[r²SCAN] CaPd2As2 [#139]: orbital-resolved DOS at EF for Ca 3d (eV⁻¹ per Ca atom) = 0.22, orbital-resolved DOS at EF for Pd 4d (eV⁻¹ per Pd atom) = 0.31, orbital-resolved DOS at EF for As 4s (eV⁻¹ per As atom) = 0.040, orbital-resolved DOS at EF for As 4p (eV⁻¹ per As atom) = 0.35
[r²SCAN] Hf4Mn [I4/m]: mean interband ε″ (800–2500 nm) = 38
[r²SCAN] Li3CuSe2 [#72]: mh* (∥ c) = 0.76 m0, hole effective mass along b = 1.7 m0, a-axis hole effective mass = 1.9 m0
[r²SCAN] Sr3CaPd [#12]: average QTAIM atomic volume of Sr = 41.5 Å³, average QTAIM atomic volume of Ca = 29.0 Å³, average QTAIM atomic volume of Pd = 63.1 Å³
[r²SCAN] Pd2In2Al [#164]: mean interband ε″ (800–2500 nm) = 14
[r²SCAN] K4Pa3UN8 [#166]: net spin moment = 0.00 μ_B/atom
[r2SCAN+rVV10] BaCuBi [#187]: plasmonic figure of merit −ε′/ε″ at 633 nm = 0.01, solar absorptance of an opaque sample = 57 %, visible light transmittance of a 10 nm film = 35 %, hyperbolic bandwidth = 0.00 eV, mean interband ε″ (800–2500 nm) = 4.9
[r2SCAN+rVV10] AcCr4Se8 [#166]: net spin moment = 0.85 μ_B/atom
[r²SCAN] Sc3FeZn2 [#123]: absorption cross section per unit volume of a small sphere in water from 400 to 700 nm = 17 μm²/μm³, absorption cross section per unit volume of a small sphere in water from 700 to 1350 nm = 9.7 μm²/μm³
[GW (G₀W₀@r2SCAN)] LaAgTiO4 [#129]: calculated minimum direct band gap = 3.38 eV, quasiparticle weight at the valence band maximum = 0.75, Z(CBM) = 0.81, calculated Eg (with SOC) = 3.07 eV, calculated smallest same-k valence-to-conduction gap with SOC = 3.36 eV
[r²SCAN] Nb6Co16Ge7 [Fm-3m]: average volume per atom = 12.7 Å³ per atom
[r²SCAN] MnGa2AlSe6 [#15]: average volume per atom = 22.6 Å³ per atom
[r2SCAN+U] Sr4MnRe2O12 [R-3m]: hole eff. mass (ab plane) = 7.7 m0
[r²SCAN] YCuIn [P63/mmc]: principal EFG component Vzz at the In site = 20.2 ×10²¹ V/m², In quadrupolar asymmetry parameter ηQ = 0.00, absolute value of the nuclear quadrupole coupling constant of indium = 378 MHz, max. NQR freq. (In) = 63.0 MHz
[r²SCAN] Zr2CoBi [#11]: absolute value of the nuclear quadrupole coupling constant of bismuth = 78.5 MHz, max. NQR freq. (Bi) = 12.4 MHz
[r2SCAN+U] CuMg2WO6 [#14]: mean local plus induced spin moment per Cu atom = 1 μB